Computed values

rock-salt PbTe (Fm-3m), I on Te's site, in the growth that favours it most by r2SCAN+rVV10 with HSE06 band edges (remark: further charges may be stable) → defect formation energy E^f for a mid-gap Fermi level -0.06 eV
SrLaAsSe (R3m, No. 160), arsenic on the selenium site (As_{Se}) by r2SCAN+rVV10 with HSE06 band edges → acceptor ionization energy (0/−1) 0.03 eV, (0/−1) charge transition level below the CBM 1.33 eV
pyrite-type zinc peroxide, fluorine-on-oxygen substitution (F_{O}) by r2SCAN with HSE06 band edges (remark: further charges may be stable) → 300 K emission peak width (FWHM) for capture of a CBM electron by the 0 charge state 0.59 eV
AlVMoO7 (Pnma, No. 62), (010) slab, outermost layer half a plane of O, subsurface half a plane of O, AlVMoO3, 2 O, 2 O and AlVMoO3 by r2SCAN → surface relaxation Δz of the outer O atoms (relative to the slab center, outward positive) 0.12 angstrom
SiSeS (Cmmm, No. 65), phosphorus-on-silicon substitution (P_{Si}) by r2SCAN+rVV10 with HSE06 band edges → unpaired electron count at charge +1 0.00, unpaired electron count at charge 0 1, unpaired electron count at charge -1 0.00
ruarsite (RuAsS) (P21/c), (100) surface, ending in S over Ru by r2SCAN → surface energy γ 1.28 J m⁻²
Ca3Ge2As4 (P21/c), self-trapped electron by r2SCAN (remark: no self-trapped carrier was found) → energy gain upon self-trapping 0.00 eV
half-Heusler YPdBi (F-43m), Bi vacancy by r2SCAN with HSE06 band edges → (+1/0) charge transition level above the VBM 0.08 eV, donor ionization energy (+1/0) 0.22 eV